First-principles data

| crystal | space group | system | functional | remark | result |
|---|---|---|---|---|---|
| Pd2AuSn4 | #166 | - | r2SCAN | - | average DOS within approximately ±0.4 eV of the Fermi level 0.337 states/eV per atom |
| B6N5P | Pmm2 | neutral B vacancy (site 2 of 4), 48-atom cell, from the pure elements | HSE06 | doubtful: it includes the strain energy of another functional's geometry | defect formation enthalpy ΔH_f 6.08 eV |
| LaNi2In | #166 | (10-10) slab, 7.7 Å film | BLYP | - | average DOS within approximately ±0.2 eV of the Fermi level 0.686 states/eV per atom |
| Hf5In | P-62m | Ti substituting for Hf (next to 10 Hf and 2 In), 1 in 30 | PBEsol | - | ΔE_sub 0.11 eV |
| ordered Hf0.25Zr0.75S0.25Te1.75 | #156 | Lu_Hf, 1 in 4 | r²SCAN+D3(BJ)-ATM | - | ΔE_sub -0.65 eV |
| TaRhCuGa | F-43m | neutral Ga-on-Rh antisite, 32-atom cell | r2SCAN | - | mean outward NN displacement Δr around the defect 0.056 Å; maximum host-atom displacement Δr_max 0.057 Å |
| Sc2RuZn4 | #129 | (1 0 0) slab, 13.4 Å film | HISS | - | calculated E_gap 0.00 eV |
| ordered In0.25Ga0.75N | #121 | (1 0 0) slab, 6.9 Å film | HSE06 | - | electron affinity χ 4.55 eV |
| Nb2RhAu2 | #71 | - | PBEsol+DMFT | - | largest long-lived d-shell local moment in the paramagnetic state 0.171 μ_B; largest unscreened (instantaneous) d-shell local moment 1.750 μ_B; QP mass enhancement 1.131 |
| MnFe2Ni3 | #38 | - | BLYP | - | average DOS within approximately ±0.2 eV of the Fermi level 1.221 states/eV per atom; spin polarization near the Fermi level -13.96 %; maximum atom-resolved spin moment 2.614 μ_B |
| delta-tungsten mononitride | - | Sr_W, 1 in 18 | r²SCAN+SOC | - | average DOS within approximately ±0.4 eV of the Fermi level 0.362 states/eV per atom |
| Y4BiTe3 | #139 | Bi_Te⁰ (site 1 of 2), 40-atom cell, from the pure elements | SevenNet-0 (machine-learned potential) | - | defect formation enthalpy ΔH_f 0.87 eV |
| Ni2CuAl3 | #11 | Cu_Ni⁰ (site 2 of 2), 24-atom cell | r²SCAN+rVV10 | - | average DOS within approximately ±0.4 eV of the Fermi level 0.260 states/eV per atom |
| Mo2C (molybdenum hemicarbide) | #166 | (11-20) slab, 10.4 Å film | HSE06 | doubtful: it includes the strain energy of another functional's geometry | surface energy γ 3.53 J m-2 |
| SrTiNiAs2 | #119 | (1 0 0) slab, 3.9 Å film | HSE06 | - | calculated smallest direct gap 1.334 eV |
| orthorhombic bismuth(III) fluoride | - | H_i⁰, 32-atom cell | LDA | - | calculated max. energy gap near E_F 3.249 eV; calculated energy of the lowest unoccupied state relative to the highest occupied state 0.000 eV |